DFT results

Mg6PtAg2 in P-3m1
functional: PET-OMat-S (machine-learned potential)
formation enthalpy: -0.30 eV atom⁻¹

CaCu4Zn4(101) surface in I4/m, no. 87, 7.6 Å thin film
functional: vdW-DF-cx
remark: doubtful
electronic DOS in a window of about ±0.2 eV centered on the Fermi energy: 0.418 states/eV per atom

D022 Pd3In, Ca substituting for Pd (site 2 of 2), 1/24 substitution
functional: r2SCAN
unit-cell edge length a: 4.109 Å
cell parameter along the c axis: 7.729 Å
mean dopant-site bond length (CN = 12): 2.904 Å
relative change in volume per atom: 2.094 %

NbFeNiGa in I-4m2, no. 119, Zn substituting for Fe, 1/8 substitution
functional: PBEsol
remark: doubtful
maximum local spin moment: 0.109 μB

Zr3PtNi2Zn3 in P-62m, (10-10) surface, 6.0 Å film
functional: r2SCAN+rVV10
specific surface energy: 2.46 J/m²

Pt4Cu5(100) surface in I4/mmm, no. 139, 11.8 Å thin film
functional: r2SCAN
mean nearest-neighbour distance: 2.539 Å
separation of the film's two opposite outermost atomic planes: 10.50 Å
shortest nearest-neighbor distance: 2.464 Å

Fe6AlGe in P-6m2, no. 187, neutral Ge-on-Fe antisite defect (site 2 of 2), supercell size: 24 atoms, reference: pure elements
functional: r2SCAN+rVV10
formation enthalpy: 0.81 eV

Sr2PtIn6 in P-3m1, no. 164
functional: PBEsol
electronic DOS in a window of about ±0.2 eV centered on the Fermi energy: 0.549 states/eV per atom
isotropic shear modulus μ (Hill approximation): 17.22 GPa
Young's modulus (Voigt–Reuss–Hill average): 46.66 GPa
C11: 77.70 GPa
C12: 32.01 GPa
C13: 49.45 GPa

BaTiP2S8 in P-3, no. 147, As substituting for P, 1/6 substitution
functional: r2SCAN
unit-cell edge length a: 5.986 Å
cell parameter along the c axis: 8.664 Å
mean dopant-site bond length (CN = 4): 2.186 Å
relative change in volume per atom: 0.893 %

Pt9ZnSn2 in P4/mmm, no. 123, Sb substituting for Sn, 1/8 substitution
functional: HSE06
remark: doubtful: it includes the strain energy of another functional's geometry
substitutional energy: 0.48 eV

LaRh2Si2N in I4/mmm, (100) surface, 6.0 Å film
functional: SOGGA
workfunction: 3.88 eV

TaS4 in C2/c, no. 15, Sb substituting for S (site 4 of 4), dopant: Sb, 6.25%
functional: rVV10
remark: doubtful: this method may have relaxed the cell to another structure than the given one
electronic DOS in a window of about ±0.4 eV centered on the Fermi energy: 0.230 states/eV per atom